First-principles data

formula & system & theory & remark & Gibbs free energy barrier at 25 °C (largest rise from the reactants or any preceding minimum) [kJ mol⁻¹] & log10(k_Eyring/s⁻¹) per bond at 25 °C with 1 mol/L etchant \\
\hline
aqueous cleavage of the Si-Si bond of SiH2(OH)-SiH2BH3⁻ (a cluster model of boron-doped silicon) by HF2⁻ & 3 extra explicit H2O, [etchant] = 1 M, associative pathway & ωB97M-V/C-PCM//B3LYP-D4 & this method missed its lab check; continuum solvation is poor at so high a charge & 141.8 & -12.0 \\